Computed values

Compound  System  Functional  Remark  Quadrupole coupling C_Q of ¹⁷O [MHz]
amorphous InGaZnO4 of low density (5.53 g/cm³)  O atom (bonded to 1 In, 2 Ga and 1 Zn; 3.81 Å from the defect) at interstitial H (charge +1; as a hydroxyl; nearest metals Ga at 2.3 Å, Zn at 2.6 Å, Zn at 2.7 Å, Ga at 2.9 Å and In at 3.1 Å)  LAK on r2SCAN geometries  such values missed their lab check; a learned potential made the glass; the sign means little, as η is near 1  -2.29